DFT results

| compound | symmetry | case | functional | remark | result |
|---|---|---|---|---|---|
| reaction Ru(cymene)(chd)* → Ru(chd)* + cymene* on Ru(10-11) | - | chd: 1,3-cyclohexadiene, cymene: p-cymene | optB88-vdW//rev-vdW-DF2 | this method puts whole depositions too far uphill; an adsorbate's ring lies on the surface, and has nearly left its metal | reaction energy with each species adsorbed separately -3.39 eV |
| indium aluminum phosphide InAl3P4 | P-43m | N_i defect, ordered phase of the alloy | DD-RSH-CAM | a lower state may be missing; this method missed its lab check | donor level (+/0) above Ev 0.88 eV; donor level (+/0) below Ec 1.67 eV; acceptor level (0/-) above Ev 1.45 eV; acceptor level (0/-) below Ec 1.10 eV |
| wurtzite ZnO with La on 8.33% of the cation sites and compensating vacancies on 4.17% of the cation sites | - | stress-free, one quasi-random Zn42La4O48 cell, lowest unconstrained path found for polarization reversal in 48 formula units | HSE06 on r2SCAN+rVV10 geometries | not checked against measurements | ΔEsw (switching barrier) 51.2 meV per formula unit |
| Al(iPr-amd)(CH3) adsorbed on Al-terminated NiAl(100) | - | iPr-amd: N,N'-diisopropylacetamidinate | rev-vdW-DF2 | - | r_max(C–N), adsorbate-internal bonds 1.57 Å |